With RPBE on rescaled r2SCAN geometries, we obtain for P migration by the interstitial mechanism in Ta2N (P-31m) (at rest P takes a site of N and pushes that atom out) (remark: not checked against measurements; the lowest interstitial has a host atom off its site, which may take a high barrier to reach; in the undisturbed crystal it would dissolve less, bind to vacancies more strongly and perhaps move faster; reaching this path from the most stable site may cost more) a migration energy for three-dimensional diffusion excluding zero-point energy of 3.00 eV and an Em for 3D diffusion (incl. r2SCAN ZPE) of 2.99 eV.
With RPBE on rescaled r2SCAN geometries, we obtain for O migration by the interstitial mechanism in PtAl2 (Fm-3m) (remark: not checked against measurements; the lowest interstitial has a host atom off its site, which may take a high barrier to reach; in the undisturbed crystal it would dissolve less, bind to vacancies more strongly and perhaps move faster; reaching this path from the most stable site may cost more) a migration energy for three-dimensional diffusion excluding zero-point energy of 0.67 eV and an Em for 3D diffusion (incl. r2SCAN ZPE) of 0.66 eV.
With r2SCAN, we obtain for iodine hopping between interstitial positions in iridium oxide (P42/mnm) (remark: not checked against measurements; the small cell strains the interstitial, raising its energy; in at least one functional the barrier is too small to resolve; reaching this path from the most stable site may cost more) a migration energy for three-dimensional diffusion excluding zero-point energy of 1.67 eV and a 3D migration energy barrier Em with zero-point correction of 1.65 eV.
Calculations on boron hopping between interstitial positions in purple plague (Fm-3m) (resting state: B_Au + kicked-out Au) with RPBE on rescaled r2SCAN geometries (remark: not checked against measurements; the lowest interstitial has a host atom off its site, which may take a high barrier to reach; the barrier differs much at the rougher settings that chose the path) yield a migration energy for three-dimensional diffusion excluding zero-point energy of 0.53 eV and an Em for 3D diffusion (incl. r2SCAN ZPE) of 0.51 eV.
With r2SCAN on rescaled RPBE geometries, we obtain for B migration by the interstitial mechanism in Ni (Fm-3m) (ferromagnetic) (remark: the same calculation in RPBE missed its lab check on diffusivities; this functional tends to overestimate metals' moments) a migration energy for three-dimensional diffusion excluding zero-point energy of 1.51 eV and a migration energy Em for three-dimensional diffusion including RPBE ZPE of 1.48 eV.
With RPBE on rescaled r2SCAN geometries, we obtain for nitrogen hopping between interstitial positions in niobium trialuminide (I4/mmm) (remark: not checked against measurements) a migration energy for three-dimensional diffusion excluding zero-point energy of 1.22 eV and an Em for 3D diffusion (incl. r2SCAN ZPE) of 1.20 eV.
With r2SCAN, we obtain for Br migration by the interstitial mechanism in CoSi (P213) (on the way Br takes a site of Co and pushes that atom out) (remark: not checked against measurements; the small cell strains the interstitial, raising its energy; the small cell strains the saddle, raising its energy; an unconverged hop may be higher) a migration energy for three-dimensional diffusion excluding zero-point energy of 1.02 eV and a 3D migration energy barrier Em with zero-point correction of 1.01 eV.
Calculations on oxygen hopping between interstitial positions in hafnium diboride (P6/mmm) with RPBE on rescaled r2SCAN geometries (remark: not checked against measurements) yield a migration energy for three-dimensional diffusion excluding zero-point energy of 0.97 eV and an Em for 3D diffusion (incl. r2SCAN ZPE) of 0.93 eV.
Calculations on sulfur hopping between interstitial positions in trinickel silicide (Pm-3m) with PBEsol on rescaled r2SCAN geometries (remark: not checked against measurements; the small cell strains the interstitial, raising its energy; the small cell strains the saddle, raising its energy; one hop wasn't confirmed by a DFT saddle, so a barrier may be higher) yield a migration energy for three-dimensional diffusion excluding zero-point energy of 0.48 eV and an Em for 3D diffusion (incl. r2SCAN ZPE) of 0.46 eV.